Computed values

formula, case, functional, substitution energy [eV]
tetragonal SrSi2, "Sr-site Ba, 1 in 10", HSE06, 0.11